Calculated properties

According to r²SCAN, Ag$_{Pd}$ in PtPdNi$_3$ [C2/m] (1 in 6) has a lattice constant a of 8.470 Å, a lattice constant b of 2.657 Å, a lattice constant c of 11.44 Å, a mean distance from the doped site to its 12 nearest neighbours of 2.713 Å and a change in volume per atom of 0.570 %.

At the SG4 level, a (10$\bar{1}$0)-oriented slab of YZn$_2$Ga (about 7 Å thick (on the ordered crystal's own axes)) (remark: doubtful) shows a density of states within about 0.2 eV of the Fermi level of 0.497 states/eV per atom.